DFT results

Si(100) (2×1) reconstructed surface with every dimer atom capped by one H, reaction Si-H* + Si3H8 → Si-SiH3* + SiH3(SiH3), 1.18 nm² supercell by rev-vdW-DF2//r2SCAN+rVV10 (remark: r2SCAN+rVV10 missed its lab check on barriers) -> activation barrier from the adsorbed state 2.13 eV, transition-state energy relative to the separated reactants 1.68 eV
α-cristobalite SiO2(101) with 4.9 single silanols per nm², reaction O-SiH2I* + O3 → O-SiHI(OOOH)* (oxidant's insertion; following O-H* + SiH2I2 → O-SiH2I* + HI; the grafted Si is bonded to one O of the surface), 1.63 nm² cell by ωB97M-V//r2SCAN+rVV10 (remark: not checked against measurements; one determinant describes ozone poorly) -> activation energy from the adsorbed state 0.43 eV, transition-state energy relative to the separated reactants 0.34 eV, reverse barrier 4.37 eV, overall energy barrier (largest rise from any state to a later one) 0.43 eV
a-Ta₂O₅ with a surface OH coverage of 4.7 per nm², reaction O-H* + Hf(NO3)4 → O-Hf(NO3)3* + HNO3, 1.27 nm² supercell by rev-vdW-DF2//r2SCAN+rVV10 (remark: r2SCAN+rVV10 missed its lab check on barriers; one patch of a glass that a learned potential made; the saddle may be that of another motion; the slab has a lower form) -> activation barrier from the adsorbed state 1.24 eV, transition-state energy relative to the separated reactants -0.79 eV
fluorinated anatase TiO₂(101) carrying 10.3 F/nm², ligand transfer F* + SiCl2(CH3)2 → Cl* + SiFCl(CH3)2, which hands Cl to a top Ti atom (originally bonded to 4 O and 2 F), 1.16 nm² surface cell by RPBE//r2SCAN+rVV10 (remark: r2SCAN+rVV10 missed its lab check on barriers) -> activation energy from the adsorbed state 1.77 eV, transition-state energy relative to the separated reactants 2.00 eV, ETS − E_products(ads) 0.60 eV